Calculated properties

At the r2SCAN+rVV10 level, cubic PdReHf2 (Fm-3m) shows a magnetization M of 0.00 Bohr magnetons per atom.
At the r2SCAN+rVV10 level, monoclinic Mg(ClO4)2·4H2O (C2/m) shows a magnetization M of 0.00 Bohr magnetons per atom.
According to r2SCAN, hexagonal Cu2NiBa3 (P6_3/mmc) has a magnetization M of 0.00 Bohr magnetons per atom.
At the r2SCAN+rVV10 level, MnP-type palladium monogermanide (Pnma) shows a magnetization M of 0.00 Bohr magnetons per atom.
According to r2SCAN+rVV10, trigonal ordered In0.25Ga0.75Se (P3m1) has a magnetization M of 0.00 Bohr magnetons per atom.
At the PBE level, orthorhombic Pt2Cs (Cmmm) shows a magnetization M of 0.00 Bohr magnetons per atom.
According to r2SCAN, orthorhombic Rh3Ru2Y2B4 (Fmmm) has a magnetization M of 0.00 Bohr magnetons per atom.
At the r2SCAN+rVV10 level, tetragonal TlSi2P3 (P-4m2) shows a magnetization M of 0.00 Bohr magnetons per atom.